DFT-PBEsol gives BaSe₂Mo₂O₁₁ (Cmc2₁) ((010) plane strained biaxially by +2.25%, remaining dimensions unchanged) a me* of 2.34 mₑ.